Calculated properties

V5Si3N (P63/mcm), (10-12) surface / DFT-r2SCAN / surface energy σ 2.42 J/m2
Cu9(PO4)8 (P-1) / r²SCAN+U (remark: the magnetic order is undecided) / total magnetic moment per atom 0.06 μB per atom
Ag2Ga2Te3Se (C2) / r²SCAN+rVV10 / shear modulus of elasticity 17 GPa / elastic modulus (E) 46 GPa
ScPd15Pb4 (P4/mmm) / DFT-r2SCAN / ΔEf -0.42 eV/atom
CuMnGaS3 (Cm) / DFT-r2SCAN / atomic volume 19.5 Å^3/atom
Rb2Cd3SnAs4 (Cm) / r²SCAN+rVV10 / total magnetic moment per atom 0.00 μB per atom
HgInPSe (R3m) / DFT-r2SCAN / shear modulus of elasticity 23 GPa / elastic modulus (E) 62 GPa
VTcGa (I4mm) / DFT-r2SCAN / shear modulus of elasticity 109 GPa / elastic modulus (E) 275 GPa
K6MgCl8 (Fm-3m) / DFT-r2SCAN / shear modulus of elasticity 11 GPa / elastic modulus (E) 27 GPa
Li5PS (P4/mmm) / AFQMC on cohesion (with the RPA's size correction) / E_coh (AFQMC) 3.18 eV/atom / ratio of the correlation contribution to the total cohesive energy 36 %
Ti5Si4 (Pnma) / DFT-r2SCAN / atomic volume 15.1 Å^3/atom
Th2CN (R-3m) / DFT-r2SCAN / shear modulus of elasticity 89 GPa / elastic modulus (E) 226 GPa
CaGeTe2 (R-3m) / DFT-HSE06 / theoretical minimum direct band gap 2.08 eV / theoretical band gap including spin-orbit coupling 1.86 eV
antiperovskite Ca3SnO / r²SCAN+rVV10 (remark: without spin-orbit coupling) / theoretical band gap 0.11 eV
BaBeSiO4 (Cm) / DFT-r2SCAN / ΔEf -3.18 eV/atom
TiSn2O4 (P42/mbc) / r²SCAN+rVV10 / total magnetic moment per atom 0.00 μB per atom